TaMoPt2 (space group Pmm2)
functional: DFT-LDA
density of states N(E) averaged over approximately EF ± 0.2 eV: 0.464 states/eV per atom
mean magnitude of the group velocity on the Fermi surface: 5.167 10⁵ m/s

Sr2TiNbSe6 (space group P4/mmm)
functional: DFT (PBE)
remark: doubtful
density of states N(E) averaged over approximately EF ± 0.2 eV: 0.345 states/eV per atom

ZrVS4 (space group P-3m1)
functional: HSE06 hybrid DFT
calculated Eg: 0.0 eV

WVS2Se2 (space group P3m1)
functional: PET-OMat-S (machine-learned potential)
remark: doubtful: it includes the strain energy of another functional's geometry
enthalpy of formation: -0.7 eV atom⁻¹